{"compound": "the gas-phase silylation Ti(CH3CH(CH3)O)4 + SiH4 → Ti(CH3CH(CH3)O)3(SiH3) + CH3CH(CH3)OH", "method": "transition-state theory with Eckart tunneling on PBE0-D3(BJ)//ωB97X-D3(BJ)", "remark": "not checked against measurements", "decadic logarithm of the reaction rate constant in cm³ per molecule per second at 100 °C in the high-pressure limit": -33.3, "decadic logarithm of the reaction rate constant in cm³ per molecule per second at 200 °C in the high-pressure limit": -29.1, "decadic logarithm of the reaction rate constant in cm³ per molecule per second at 300 °C in the high-pressure limit": -26.3, "decadic logarithm of the reaction rate constant in cm³ per molecule per second at 400 °C in the high-pressure limit": -24.3}
{"compound": "the gas-phase protolysis BCl3 + PH3 → BCl2PH2 + HCl", "method": "transition-state theory with Eckart tunneling on PW6B95-D3(BJ)//ωB97X-D3(BJ)", "remark": "the same calculation in ωB97M-V missed its lab check on rates", "decadic logarithm of the reaction rate constant in cm³ per molecule per second at 100 °C in the high-pressure limit": -30.8, "decadic logarithm of the reaction rate constant in cm³ per molecule per second at 200 °C in the high-pressure limit": -27.0, "decadic logarithm of the reaction rate constant in cm³ per molecule per second at 300 °C in the high-pressure limit": -24.5, "decadic logarithm of the reaction rate constant in cm³ per molecule per second at 400 °C in the high-pressure limit": -22.6}
{"compound": "gas-phase abstraction Ru(C6H6)(chd) + Br → Ru(cyclo[CH2CHCHCHCHCH])(C6H6) + HBr", "system": "chd: 1,3-cyclohexadiene", "method": "transition-state theory with Eckart tunneling on PBE0-D3(BJ)//ωB97X-D3(BJ)", "remark": "not checked against measurements; overstated, as the saddle lies below the reactants; the pair may be trapped as a complex", "decadic logarithm of the reaction rate constant in cm³ per molecule per second at 100 °C in the high-pressure limit": -9.5, "decadic logarithm of the reaction rate constant in cm³ per molecule per second at 200 °C in the high-pressure limit": -9.5, "decadic logarithm of the reaction rate constant in cm³ per molecule per second at 300 °C in the high-pressure limit": -9.5, "decadic logarithm of the reaction rate constant in cm³ per molecule per second at 400 °C in the high-pressure limit": -9.6}
{"compound": "the gas-phase ligand exchange TaHCl4 + SiH4 → TaH2Cl3 + SiH3Cl", "method": "transition-state theory with Eckart tunneling on ωB97M-V//ωB97X-D3(BJ)", "remark": "not checked against measurements", "decadic logarithm of the reaction rate constant in cm³ per molecule per second at 100 °C in the high-pressure limit": -26.0, "decadic logarithm of the reaction rate constant in cm³ per molecule per second at 200 °C in the high-pressure limit": -23.4, "decadic logarithm of the reaction rate constant in cm³ per molecule per second at 300 °C in the high-pressure limit": -21.6, "decadic logarithm of the reaction rate constant in cm³ per molecule per second at 400 °C in the high-pressure limit": -20.4}
{"compound": "the gas-phase protolysis Al(CH3)2Cl + HBr → Al(CH3)BrCl + CH4", "method": "transition-state theory with Eckart tunneling on PBE0-D3(BJ)//ωB97X-D3(BJ)", "remark": "the same calculation in ωB97M-V missed its lab check on rates", "decadic logarithm of the reaction rate constant in cm³ per molecule per second at 100 °C in the high-pressure limit": -12.8, "decadic logarithm of the reaction rate constant in cm³ per molecule per second at 200 °C in the high-pressure limit": -12.8, "decadic logarithm of the reaction rate constant in cm³ per molecule per second at 300 °C in the high-pressure limit": -12.8, "decadic logarithm of the reaction rate constant in cm³ per molecule per second at 400 °C in the high-pressure limit": -12.8}
{"compound": "gas-phase reaction Hf(CH3O)3Cp + SiH3NHSiH3 → Hf(N(SiH3)2)(CH3O)2Cp + CH3OH", "system": "second reactant: a molecular model of an imide bridge; surface modeled: silicon nitride", "method": "transition-state theory with Eckart tunneling on PW6B95-D3(BJ)//ωB97X-D3(BJ)", "remark": "not checked against measurements", "decadic logarithm of the reaction rate constant in cm³ per molecule per second at 100 °C in the high-pressure limit": -20.8, "decadic logarithm of the reaction rate constant in cm³ per molecule per second at 200 °C in the high-pressure limit": -19.8, "decadic logarithm of the reaction rate constant in cm³ per molecule per second at 300 °C in the high-pressure limit": -19.2, "decadic logarithm of the reaction rate constant in cm³ per molecule per second at 400 °C in the high-pressure limit": -18.6}
{"compound": "gas-phase ligand exchange Ru(acac)2(CO)2 + AlCl3 → Ru(acac)Cl(CO)2 + Al(acac)Cl2", "system": "acac: acetylacetonate", "method": "transition-state theory with Eckart tunneling on PW6B95-D3(BJ)//ωB97X-D3(BJ) (ωB97X-V for some structures)", "remark": "not checked against measurements; in ωB97M-V at 300 °C it's limited by collisions, so only an upper bound; overstated, as the saddle lies below the reactants", "decadic logarithm of the reaction rate constant in cm³ per molecule per second at 100 °C in the high-pressure limit": -9.6, "decadic logarithm of the reaction rate constant in cm³ per molecule per second at 200 °C in the high-pressure limit": -9.6, "decadic logarithm of the reaction rate constant in cm³ per molecule per second at 300 °C in the high-pressure limit": -9.6, "decadic logarithm of the reaction rate constant in cm³ per molecule per second at 400 °C in the high-pressure limit": -9.5}
{"compound": "gas-phase protolysis SiH(N(CH3)2)3 + CH3SH → Si(N(CH3)2)3(SCH3) + H2", "method": "transition-state theory with Eckart tunneling on PW6B95-D3(BJ)//ωB97X-D3(BJ)", "remark": "the same calculation in ωB97M-V missed its lab check on rates", "decadic logarithm of the reaction rate constant in cm³ per molecule per second at 100 °C in the high-pressure limit": -38.2, "decadic logarithm of the reaction rate constant in cm³ per molecule per second at 200 °C in the high-pressure limit": -33.4, "decadic logarithm of the reaction rate constant in cm³ per molecule per second at 300 °C in the high-pressure limit": -30.1, "decadic logarithm of the reaction rate constant in cm³ per molecule per second at 400 °C in the high-pressure limit": -27.8}
{"compound": "gas-phase formation of SiCl2(OH)2 and H2 from SiHCl2OH and H2O by protonolysis", "method": "transition-state theory with Eckart tunneling on PBE0-D3(BJ)//ωB97X-D3(BJ)", "remark": "the same calculation in ωB97M-V missed its lab check on rates", "decadic logarithm of the reaction rate constant in cm³ per molecule per second at 100 °C in the high-pressure limit": -30.9, "decadic logarithm of the reaction rate constant in cm³ per molecule per second at 200 °C in the high-pressure limit": -27.5, "decadic logarithm of the reaction rate constant in cm³ per molecule per second at 300 °C in the high-pressure limit": -25.1, "decadic logarithm of the reaction rate constant in cm³ per molecule per second at 400 °C in the high-pressure limit": -23.4}
{"compound": "the gas-phase protolysis Al(CH3O)2(CH3) + CH3OH → Al(CH3O)3 + CH4", "method": "transition-state theory with Eckart tunneling on r2SCAN-D4//ωB97X-D3(BJ)", "remark": "the same calculation in ωB97M-V missed its lab check on rates; overstated, as the saddle lies below the reactants", "decadic logarithm of the reaction rate constant in cm³ per molecule per second at 100 °C in the high-pressure limit": -10.8, "decadic logarithm of the reaction rate constant in cm³ per molecule per second at 200 °C in the high-pressure limit": -11.6, "decadic logarithm of the reaction rate constant in cm³ per molecule per second at 300 °C in the high-pressure limit": -12.0, "decadic logarithm of the reaction rate constant in cm³ per molecule per second at 400 °C in the high-pressure limit": -12.3}
{"compound": "gas-phase formation of Pt(OOH)F5 and HF from PtF6 and H2O2 by protonolysis", "method": "transition-state theory with Eckart tunneling on PW6B95-D3(BJ)//ωB97X-D3(BJ)", "remark": "the same calculation in ωB97M-V missed its lab check on rates; in ωB97M-V at 300 °C it's limited by collisions, so only an upper bound; overstated, as the saddle lies below the reactants; strong spin-orbit coupling is left out", "decadic logarithm of the reaction rate constant in cm³ per molecule per second at 100 °C in the high-pressure limit": -9.4, "decadic logarithm of the reaction rate constant in cm³ per molecule per second at 200 °C in the high-pressure limit": -9.3, "decadic logarithm of the reaction rate constant in cm³ per molecule per second at 300 °C in the high-pressure limit": -9.3, "decadic logarithm of the reaction rate constant in cm³ per molecule per second at 400 °C in the high-pressure limit": -9.3}
{"compound": "gas-phase formation of TaBr3Cl2 and HBr from TaBr4Cl and HCl by protonolysis", "method": "transition-state theory with Eckart tunneling on PBE0-D3(BJ)//ωB97X-D3(BJ)", "remark": "the same calculation in ωB97M-V missed its lab check on rates", "decadic logarithm of the reaction rate constant in cm³ per molecule per second at 100 °C in the high-pressure limit": -14.5, "decadic logarithm of the reaction rate constant in cm³ per molecule per second at 200 °C in the high-pressure limit": -14.2, "decadic logarithm of the reaction rate constant in cm³ per molecule per second at 300 °C in the high-pressure limit": -14.0, "decadic logarithm of the reaction rate constant in cm³ per molecule per second at 400 °C in the high-pressure limit": -13.8}
{"compound": "gas-phase abstraction Mo(PhEt)2 + CH3 → Mo(cyclo[C(CHCH3)CHCHCHCHCH])(PhEt) + CH4", "system": "PhEt: ethylbenzene", "method": "transition-state theory with Eckart tunneling on PBE0-D3(BJ)//ωB97X-D3(BJ)", "remark": "not checked against measurements", "decadic logarithm of the reaction rate constant in cm³ per molecule per second at 100 °C in the high-pressure limit": -16.3, "decadic logarithm of the reaction rate constant in cm³ per molecule per second at 200 °C in the high-pressure limit": -15.7, "decadic logarithm of the reaction rate constant in cm³ per molecule per second at 300 °C in the high-pressure limit": -15.2, "decadic logarithm of the reaction rate constant in cm³ per molecule per second at 400 °C in the high-pressure limit": -14.8}
{"compound": "gas-phase protolysis Co(EtCp)2 + CH3OH → Co(CH3O)(EtCp) + EtCpH", "system": "EtCpH: 1-ethylcyclopentadiene", "method": "transition-state theory with Eckart tunneling on ωB97M-V//ωB97X-D3(BJ)", "remark": "this method missed its lab check on rates; needs a change of spin, so may be far slower; another path, which needs no crossing of spins, may set the rate", "log₁₀(k∞/cm³ molecule⁻¹ s⁻¹) at 100 °C for the quartet pathway": -23.0, "log₁₀(k∞/cm³ molecule⁻¹ s⁻¹) at 200 °C for the quartet pathway": -21.1, "log₁₀(k∞/cm³ molecule⁻¹ s⁻¹) at 300 °C for the quartet pathway": -19.8, "log₁₀(k∞/cm³ molecule⁻¹ s⁻¹) at 400 °C for the quartet pathway": -18.9}
{"compound": "gas-phase formation of Sn(CH3S)Cl and HCl from SnCl2 and CH3SH by protonolysis", "method": "transition-state theory with Eckart tunneling on CCSD(T)//ωB97X-D3(BJ)", "remark": "the same calculation in ωB97M-V missed its lab check on rates; its basis overbinds saddles with such heavy atoms, so the barrier is probably too low", "decadic logarithm of the reaction rate constant in cm³ per molecule per second at 100 °C in the high-pressure limit": -16.5, "decadic logarithm of the reaction rate constant in cm³ per molecule per second at 200 °C in the high-pressure limit": -16.0, "decadic logarithm of the reaction rate constant in cm³ per molecule per second at 300 °C in the high-pressure limit": -15.7, "decadic logarithm of the reaction rate constant in cm³ per molecule per second at 400 °C in the high-pressure limit": -15.5}
{"compound": "the gas-phase abstraction WO2Cl2 + SiCl3 → WO2Cl + SiCl4", "method": "transition-state theory with Eckart tunneling on PW6B95-D3(BJ)//ωB97X-D3(BJ)", "remark": "not checked against measurements; strong spin-orbit coupling is left out", "decadic logarithm of the reaction rate constant in cm³ per molecule per second at 100 °C in the high-pressure limit": -17.1, "decadic logarithm of the reaction rate constant in cm³ per molecule per second at 200 °C in the high-pressure limit": -16.7, "decadic logarithm of the reaction rate constant in cm³ per molecule per second at 300 °C in the high-pressure limit": -16.5, "decadic logarithm of the reaction rate constant in cm³ per molecule per second at 400 °C in the high-pressure limit": -16.3}
{"compound": "gas-phase protolysis MoH2(EtCp)2 + HCl → MoH2(EtCp)Cl + EtCpH", "system": "EtCpH: 1-ethylcyclopentadiene", "method": "transition-state theory with Eckart tunneling on PBE0-D3(BJ)//ωB97X-D3(BJ)", "remark": "the same calculation in ωB97M-V missed its lab check on rates", "decadic logarithm of the reaction rate constant in cm³ per molecule per second at 100 °C in the high-pressure limit": -27.5, "decadic logarithm of the reaction rate constant in cm³ per molecule per second at 200 °C in the high-pressure limit": -24.6, "decadic logarithm of the reaction rate constant in cm³ per molecule per second at 300 °C in the high-pressure limit": -22.7, "decadic logarithm of the reaction rate constant in cm³ per molecule per second at 400 °C in the high-pressure limit": -21.4}
{"compound": "the gas-phase protolysis RhCl(PF3)2 + (CH3)2NNH2 → Rh(CH3N(CH3)NH)(PF3)2 + HCl", "method": "transition-state theory with Eckart tunneling on PBE0-D3(BJ)//ωB97X-D3(BJ)", "remark": "the same calculation in ωB97M-V missed its lab check on rates; overstated, as the saddle lies below the reactants; the pair may be trapped as a complex", "decadic logarithm of the reaction rate constant in cm³ per molecule per second at 100 °C in the high-pressure limit": -9.6, "decadic logarithm of the reaction rate constant in cm³ per molecule per second at 200 °C in the high-pressure limit": -10.2, "decadic logarithm of the reaction rate constant in cm³ per molecule per second at 300 °C in the high-pressure limit": -11.1, "decadic logarithm of the reaction rate constant in cm³ per molecule per second at 400 °C in the high-pressure limit": -11.8}
{"compound": "bimolecular gas-phase exchange SiH2F2 + BH3 → SiH3F + BH2F", "method": "transition-state theory with Eckart tunneling on PW6B95-D3(BJ)//ωB97X-D3(BJ)", "remark": "not checked against measurements", "decadic logarithm of the reaction rate constant in cm³ per molecule per second at 100 °C in the high-pressure limit": -18.7, "decadic logarithm of the reaction rate constant in cm³ per molecule per second at 200 °C in the high-pressure limit": -17.5, "decadic logarithm of the reaction rate constant in cm³ per molecule per second at 300 °C in the high-pressure limit": -16.7, "decadic logarithm of the reaction rate constant in cm³ per molecule per second at 400 °C in the high-pressure limit": -16.2}
{"compound": "gas-phase formation of Ru(OH)2Cl2 and HCl from Ru(OH)Cl3 and H2O by protonolysis", "method": "transition-state theory with Eckart tunneling on PBE0-D3(BJ)//ωB97X-D3(BJ)", "remark": "the same calculation in ωB97M-V missed its lab check on rates", "decadic logarithm of the reaction rate constant in cm³ per molecule per second at 100 °C in the high-pressure limit": -14.4, "decadic logarithm of the reaction rate constant in cm³ per molecule per second at 200 °C in the high-pressure limit": -14.2, "decadic logarithm of the reaction rate constant in cm³ per molecule per second at 300 °C in the high-pressure limit": -14.1, "decadic logarithm of the reaction rate constant in cm³ per molecule per second at 400 °C in the high-pressure limit": -14.0}
{"compound": "bimolecular gas-phase exchange Ta(CH3)3I2 + Al(CH3)3 → Ta(CH3)4I + Al(CH3)2I", "method": "transition-state theory with Eckart tunneling on PW6B95-D3(BJ)//ωB97X-D3(BJ)", "remark": "not checked against measurements; a lower saddle may exist; overstated, as the saddle lies below the reactants", "decadic logarithm of the reaction rate constant in cm³ per molecule per second at 100 °C in the high-pressure limit": -13.7, "decadic logarithm of the reaction rate constant in cm³ per molecule per second at 200 °C in the high-pressure limit": -14.0, "decadic logarithm of the reaction rate constant in cm³ per molecule per second at 300 °C in the high-pressure limit": -14.2, "decadic logarithm of the reaction rate constant in cm³ per molecule per second at 400 °C in the high-pressure limit": -14.2}
{"compound": "PtF6 + (CH3)3CNH2 → Pt((CH3)3CNH)F5 + HF (protonolysis, gas phase)", "method": "transition-state theory with Eckart tunneling on r2SCAN-D4//ωB97X-D3(BJ)", "remark": "the same calculation in ωB97M-V missed its lab check on rates; in ωB97M-V at 300 °C it's limited by collisions, so only an upper bound; overstated, as the saddle lies below the reactants; strong spin-orbit coupling is left out", "decadic logarithm of the reaction rate constant in cm³ per molecule per second at 100 °C in the high-pressure limit": -9.5, "decadic logarithm of the reaction rate constant in cm³ per molecule per second at 200 °C in the high-pressure limit": -9.5, "decadic logarithm of the reaction rate constant in cm³ per molecule per second at 300 °C in the high-pressure limit": -9.7, "decadic logarithm of the reaction rate constant in cm³ per molecule per second at 400 °C in the high-pressure limit": -10.0}
{"compound": "gas-phase protolysis NiCp2 + HBr → NiCpBr + CpH", "method": "transition-state theory with Eckart tunneling on PBE0-D3(BJ)//ωB97X-D3(BJ)", "remark": "the same calculation in ωB97M-V missed its lab check on rates; part of the path wasn't followed, so the barrier may be higher", "decadic logarithm of the reaction rate constant in cm³ per molecule per second at 100 °C in the high-pressure limit": -19.7, "decadic logarithm of the reaction rate constant in cm³ per molecule per second at 200 °C in the high-pressure limit": -18.2, "decadic logarithm of the reaction rate constant in cm³ per molecule per second at 300 °C in the high-pressure limit": -17.2, "decadic logarithm of the reaction rate constant in cm³ per molecule per second at 400 °C in the high-pressure limit": -16.5}
{"compound": "Ti(CH3)Cl3 + SiCl3 → Ti(CH3)Cl2 + SiCl4 (abstraction, gas phase)", "method": "transition-state theory with Eckart tunneling on r2SCAN-D4//ωB97X-D3(BJ)", "remark": "not checked against measurements", "decadic logarithm of the reaction rate constant in cm³ per molecule per second at 100 °C in the high-pressure limit": -16.7, "decadic logarithm of the reaction rate constant in cm³ per molecule per second at 200 °C in the high-pressure limit": -16.5, "decadic logarithm of the reaction rate constant in cm³ per molecule per second at 300 °C in the high-pressure limit": -16.4, "decadic logarithm of the reaction rate constant in cm³ per molecule per second at 400 °C in the high-pressure limit": -16.2}
{"compound": "gas-phase proton-transfer ligand exchange between AlH(CH3)2 and (CH3)3CNH2 forming AlH((CH3)3CNH)(CH3) + CH4", "method": "transition-state theory with Eckart tunneling on CCSD(T)//ωB97X-D3(BJ)", "remark": "the same calculation in ωB97M-V missed its lab check on rates", "decadic logarithm of the reaction rate constant in cm³ per molecule per second at 100 °C in the high-pressure limit": -17.4, "decadic logarithm of the reaction rate constant in cm³ per molecule per second at 200 °C in the high-pressure limit": -17.1, "decadic logarithm of the reaction rate constant in cm³ per molecule per second at 300 °C in the high-pressure limit": -16.8, "decadic logarithm of the reaction rate constant in cm³ per molecule per second at 400 °C in the high-pressure limit": -16.5}
{"compound": "gas-phase oxidative addition Ir(EtCp)(CO) + H2O → IrH(EtCp)(OH)(CO)", "method": "transition-state theory with Eckart tunneling on ωB97M-V//ωB97X-D3(BJ)", "remark": "this method missed its lab check on rates; needs a change of spin, so may be far slower; another path, which needs no crossing of spins, may set the rate; overstated, as the saddle lies below the reactants; may be far slower at low pressure; strong spin-orbit coupling is left out", "log10(k∞/cm³ molecule⁻¹ s⁻¹) at 100 °C on the singlet surface": -11.3, "log10(k∞/cm³ molecule⁻¹ s⁻¹) at 200 °C on the singlet surface": -12.0, "log10(k∞/cm³ molecule⁻¹ s⁻¹) at 300 °C on the singlet surface": -12.4, "log10(k∞/cm³ molecule⁻¹ s⁻¹) at 400 °C on the singlet surface": -12.6}
{"compound": "gas-phase silylation Ni(CH2CHCH2)Cp + SiHCl3 → Ni(SiCl3)Cp + CH3CHCH2", "method": "transition-state theory with Eckart tunneling on PBE0-D3(BJ)//ωB97X-D3(BJ)", "remark": "not checked against measurements; part of the path wasn't followed, so the barrier may be higher; needs a change of spin, so may be far slower", "log10(k∞/cm³ molecule⁻¹ s⁻¹) at 100 °C on the singlet surface": -21.3, "log10(k∞/cm³ molecule⁻¹ s⁻¹) at 200 °C on the singlet surface": -20.0, "log10(k∞/cm³ molecule⁻¹ s⁻¹) at 300 °C on the singlet surface": -19.1, "log10(k∞/cm³ molecule⁻¹ s⁻¹) at 400 °C on the singlet surface": -18.4}
{"compound": "gas-phase formation of B(NH2)3 and CH4 from B(CH3)(NH2)2 and NH3 by protonolysis", "method": "transition-state theory with Eckart tunneling on ωB97M-V//ωB97X-D3(BJ)", "remark": "this method missed its lab check on rates", "decadic logarithm of the reaction rate constant in cm³ per molecule per second at 100 °C in the high-pressure limit": -41.1, "decadic logarithm of the reaction rate constant in cm³ per molecule per second at 200 °C in the high-pressure limit": -35.4, "decadic logarithm of the reaction rate constant in cm³ per molecule per second at 300 °C in the high-pressure limit": -31.5, "decadic logarithm of the reaction rate constant in cm³ per molecule per second at 400 °C in the high-pressure limit": -28.7}
{"compound": "gas-phase formation of Sn(OH)2Cl2 and HCl from Sn(OH)Cl3 and H2O by protonolysis", "method": "transition-state theory with Eckart tunneling on r2SCAN-D4//ωB97X-D3(BJ)", "remark": "the same calculation in ωB97M-V missed its lab check on rates", "decadic logarithm of the reaction rate constant in cm³ per molecule per second at 100 °C in the high-pressure limit": -19.1, "decadic logarithm of the reaction rate constant in cm³ per molecule per second at 200 °C in the high-pressure limit": -18.0, "decadic logarithm of the reaction rate constant in cm³ per molecule per second at 300 °C in the high-pressure limit": -17.2, "decadic logarithm of the reaction rate constant in cm³ per molecule per second at 400 °C in the high-pressure limit": -16.7}
{"compound": "gas-phase formation of CH3OSi(OCH3)(PH2)OCH3 and CH3OH from Si(OCH3)4 and PH3 by protonolysis", "method": "transition-state theory with Eckart tunneling on PBE0-D3(BJ)//ωB97X-D3(BJ)", "remark": "the same calculation in ωB97M-V missed its lab check on rates", "decadic logarithm of the reaction rate constant in cm³ per molecule per second at 100 °C in the high-pressure limit": -41.4, "decadic logarithm of the reaction rate constant in cm³ per molecule per second at 200 °C in the high-pressure limit": -35.5, "decadic logarithm of the reaction rate constant in cm³ per molecule per second at 300 °C in the high-pressure limit": -31.6, "decadic logarithm of the reaction rate constant in cm³ per molecule per second at 400 °C in the high-pressure limit": -28.8}
{"compound": "gas-phase protolysis Ti(N(CH3)2)4 + (CH3)2NNH2 → Ti(CH3N(CH3)NH)(N(CH3)2)3 + HN(CH3)2", "method": "transition-state theory with Eckart tunneling on r2SCAN-D4//ωB97X-D3(BJ)", "remark": "the same calculation in ωB97M-V missed its lab check on rates", "decadic logarithm of the reaction rate constant in cm³ per molecule per second at 100 °C in the high-pressure limit": -20.8, "decadic logarithm of the reaction rate constant in cm³ per molecule per second at 200 °C in the high-pressure limit": -20.0, "decadic logarithm of the reaction rate constant in cm³ per molecule per second at 300 °C in the high-pressure limit": -19.4, "decadic logarithm of the reaction rate constant in cm³ per molecule per second at 400 °C in the high-pressure limit": -18.9}
{"compound": "bimolecular gas-phase exchange Hf(C2H5)Cl3 + Zn(C2H5)2 → Hf(C2H5)2Cl2 + Zn(C2H5)Cl", "method": "transition-state theory with Eckart tunneling on PW6B95-D3(BJ)//ωB97X-D3(BJ)", "remark": "not checked against measurements; a lower saddle may exist; part of the path wasn't followed, so the barrier may be higher; overstated, as the saddle lies below the reactants", "decadic logarithm of the reaction rate constant in cm³ per molecule per second at 100 °C in the high-pressure limit": -15.6, "decadic logarithm of the reaction rate constant in cm³ per molecule per second at 200 °C in the high-pressure limit": -15.7, "decadic logarithm of the reaction rate constant in cm³ per molecule per second at 300 °C in the high-pressure limit": -15.8, "decadic logarithm of the reaction rate constant in cm³ per molecule per second at 400 °C in the high-pressure limit": -15.8}